Calculated properties

r2SCAN, harmonic gives Be2Nb2O7 [P-1] a min. optical phonon freq. at Γ (DFT-r2SCAN, neg. if imag.) of 145 cm⁻¹, a r2SCAN maximum zone-center phonon frequency without the nonanalytic correction of 880 cm⁻¹, a lowest cell-doubling phonon frequency (r2SCAN, negative if imaginary) of 77 cm⁻¹, a frequency of the most unstable phonon mode from r2SCAN (negative, or 0 if all modes are stable) of 0 cm⁻¹, a r²SCAN maximum phonon frequency ω$_{max}$ of 1012 cm⁻¹ and a ⟨ω$_{ph}$⟩ (r2SCAN) of 453 cm⁻¹.
r2SCAN predicts that YAl$_{3}$N$_{4}$ [No. 186] has a density ρ of 3.86 g cm⁻³, a formation energy with respect to competing phases of 178 meV per atom and a cohesive energy E$_{c}$ of 5.79 eV/atom.
r2SCAN predicts that LaAg$_{3}$Zn$_{2}$ [No. 191] has a magnetic moment per atom of 0.00 μB per atom.
r2SCAN predicts that SrNiH$_{3}$ [No. 221] has a density ρ of 5.08 g cm⁻³, a formation energy with respect to competing phases of 28 meV per atom, a cohesive energy E$_{c}$ of 3.15 eV/atom and a DOS(E$_{F}$) of 0.18 per eV per atom.
r2SCAN+rVV10 predicts that AgBi$_{8}$Cu$_{7}$O$_{8}$Se$_{2}$S$_{6}$ [No. 25] has a cell volume per atom of 16.4 Å^3/atom.
r2SCAN gives Mg3PdP2 [P-4m2] a cell volume per atom of 18.0 Å^3/atom.
HSE06 gives BaMg4SnSb2 [R-3m] an E$_{form}$ of -0.67 eV/atom.
r2SCAN+rVV10 predicts that the (0 1 0) surface plane of As$_{2}$O$_{2}$S [No. 1] has a surface energy σ of 0.10 J m⁻².